Calculated properties

HgMg5Se4Te2 (space group P3m1) was studied in DFT (LDA) (remark: doubtful: it includes the strain energy of another functional's geometry), where its formation energy equals -0.9 eV/atom.
Within DFT (LDA), Ti2V2CN3 (space group Cmmm) (remark: doubtful: it includes the strain energy of another functional's geometry) is found to have a formation energy of -1.8 eV/atom.
ZrAuSn intermetallic (space group Pnma) was studied in DFT-r2SCAN, where its formation energy equals -0.5 eV/atom.
Within DFT-r2SCAN, Hf2ZrGeO8 (space group P-42m) is found to have a formation energy of -3.4 eV/atom.
Within RPA@r2SCAN, tripotassium hexafluoroaluminate (K3AlF6) (space group I4/m) is found to have a formation energy of -3.4 eV/atom. When K3AlF6 (I41/a) is measured, the formation enthalpy is -795 kcal/mol (298 K).
AlGa3AsSb3 (space group P3m1) was studied in MS-PBEl (remark: doubtful: it includes the strain energy of another functional's geometry), where its formation energy equals -0.2 eV/atom.
CoRuNi2 intermetallic (space group Pmm2) (chemically ordered, Pmm2) was studied in BEEF-vdW (remark: doubtful: it includes the strain energy of another functional's geometry), where its formation energy equals 0.1 eV/atom.
Within DFT-r2SCAN, InAl6As3Sb4 (space group R3m) is found to have a formation energy of -0.3 eV/atom.
BaHfPb2O6 (barium hafnium lead oxide) (space group P4mm) was studied in DFT-HSE06, where its formation energy equals -2.2 eV/atom.
Within r2SCAN+rVV10, VMnIrNi intermetallic (space group Pmmm) (remark: doubtful) is found to have a formation energy of -0.4 eV/atom.
Within PET-MAD-S 1.6 (machine-learned potential), Ga6AlP6Sb (space group R3m) is found to have a formation energy of -0.5 eV/atom.
Ti2Co5NiAl4 intermetallic (space group I4/mmm) was studied in OFR2, where its formation energy equals -0.6 eV/atom.
UCu2P2O10 (space group C2/m) was studied in DFT-PBEsol, where its formation energy equals -2.0 eV/atom.
Within DFT-PBEsol, Ba3Lu2Se6 (barium lutetium selenide) (space group I4/mmm) is found to have a formation energy of -1.9 eV/atom.
Within MS0, Ta2IrGe2 (tantalum iridium germanide) (space group P4/mbm) (remark: doubtful: it includes the strain energy of another functional's geometry) is found to have a formation energy of -0.2 eV/atom.
Within OFR2, Pd3Ag2Sb (palladium silver antimonide) (space group Cmmm) is found to have a formation energy of -0.2 eV/atom.
Co3CuAl4 intermetallic (space group Pmmm) was studied in RPA@PBEsol (remark: doubtful: it includes the strain energy of another functional's geometry), where its formation energy equals -0.4 eV/atom.
Within DFT-PBEsol, RbAlS2 (rubidium aluminum sulfide) (space group Ama2) is found to have a formation energy of -1.3 eV/atom.
zinc silicon nitride (ZnSiN2) (space group R-3m) was studied in RPA@r2SCAN, where its formation energy equals 0.4 eV/atom.
Within DFT-r2SCAN, CoIr2Ni3Si6 (cobalt iridium nickel silicide) (space group P4mm) is found to have a formation energy of -0.4 eV/atom.
La2Rh3Hg (space group R-3m) was studied in DFT-PBEsol, where its formation energy equals -0.6 eV/atom.
RuSi2 (ruthenium silicide) (space group Immm) was studied in DFT-r2SCAN, where its formation energy equals -0.3 eV/atom. Measurements on RuSi2 (phase not stated) find a formation enthalpy of -16 kcal/mol, or -0.231 eV/atom (298 K).
Cd6ZnS3Te4 (space group R3m) was studied in DFT-PBEsol, where its formation energy equals -0.4 eV/atom.
Within DFT-PBEsol, SrGeF (space group R-3m) is found to have a formation energy of -2.2 eV/atom.